With LDA, we obtain for Zr3Al3C5 (No. 194) a N(E) within ~0.4 eV of EF of 0.096 states/eV per atom. With GFN1-xTB (tight binding), we obtain for InAlP2 (No. 115) (+2% uniaxial deformation along [001]) a volume per atom of 23.9 Å³ per atom. Calculations on KGeI3 (R3m) with r2SCAN yield a mass density of 3.723 g/cc, a mean distance to the closest neighbouring atom of 2.939 Å, a unit cell dimension a of 8.275 Å, a unit-cell edge length c of 11.11 Å and a K-site bond length averaged over the 3 nearest neighbours of 3.712 Å. With rev-vdW-DF2, we obtain for Tl2SbCl (No. 187) a calculated bandgap of 0.00 eV. Calculations on an isolated sheet of GeSSe (+1% in-plane biaxial strain) with PBE+D3(BJ) (remark: doubtful) yield an electron affinity χ of 5.88 eV. With PBE, we obtain for Ti3Ag (No. 221) a B0 of 118 GPa. Calculations on NbW3Mo2 (No. 38) (+2.25% uniaxial deformation along [010]) with PET-MAD-S 1.6 (machine-learned potential) yield a volume per atom of 16.3 Å³ per atom. With PBE, we obtain for dolomite-type CaB2SnO6 a conduction-band effective mass of 0.70 m_0. With HSE06, we obtain for WCrO6 (No. 99) (remark: doubtful: the gap is so narrow that the bands may be crossed or inverted) a calculated minimum direct band gap of 0.137 eV. Calculations on body-centered tetragonal ZnO with PBE (remark: doubtful: it includes the strain energy of another functional's geometry) yield a ΔEf of -1.39 eV/atom. Measurements on ZnO (P63mc) find a formation enthalpy of -350.46 kJ/mol, or -1.8161 eV/atom (single crystal, 298.15 K, calorimetry). With optB88-vdW, we obtain for MgHgI4 (No. 115) (biaxial ε∥ = +0.75%, (001) plane) an energy relative to the unstrained structure of 0.277 meV/atom and a mean in-plane stress σ∥ (positive = tensile) of 0.141 GPa. With LDA, we obtain for Y2Ga2AlInN6 (No. 1) (+1.5% uniaxial deformation along [001]) a conduction-band effective mass of 0.38 m_0. With PBE, we obtain for VNbO4 (No. 119) (-1.5% uniaxial deformation along [001]) a unit cell dimension a of 3.900 Å, a unit-cell edge length c of 9.697 Å, a mass density of 4.680 g/cc, a mean distance to the closest neighbouring atom of 1.989 Å, a d_min(O–first shell) of 1.985 Å and a distance from oxygen to the furthest atom in its first coordination sphere of 2.051 Å. With PBEsol, we obtain for Nb4Zn3Al6Si3 (No. 25) (+2% (010) biaxial strain, out-of-plane dimension fixed) a N(E) within ~0.4 eV of EF of 0.294 states/eV per atom, an energy relative to the unstrained structure of 10.92 meV/atom and a mean in-plane stress σ∥ (positive = tensile) of 5.815 GPa. Calculations on NbCo3 (Pm-3m) (on the lattice of NbZn3) with PBE yield a N(E) within ~0.2 eV of EF of 1.051 states/eV per atom, a mean carrier speed at the Fermi energy of 1.984 10⁵ m/s, a degree of spin polarisation around EF of -92.37 % and a largest local spin magnetic moment μ_spin of 0.891 Bohr magnetons. With PBE, we obtain for VOTe (No. 65) a ΔEf of -1.15 eV/atom.